Calculated properties

[r2SCAN (four layers)] O adsorbed on monolayer Pt on Au(111): O adsorption energy at 1/4 ML coverage = -1.69 eV, oxygen adsorption energy for the coverage step from 1/4 to 1/2 ML = -1.07 eV